DFT results

Calculations on a surface Al atom (bonded to 4 O and F, and to F of the adsorbate; 1.7 Å below the adsorbate-free surface's top heavy atom) beside intact adsorbed XeF2 on F-terminated amorphous Al2O3 (7.2 F nm⁻²) (coverage 0.90 per nm²) with r²SCAN+rVV10 (remark: one small patch, and a learned potential made the glass; the surface is metastable, as it has a lower form; at best metastable, as a reacted form is lower) yield a shortest Al-O bond distance of 1.83 angstrom, a longest Al–O bond length of 2.10 angstrom, a d_Al-F of 1.83 angstrom and an aluminum–fluorine bond distance to the adsorbate of 1.85 angstrom.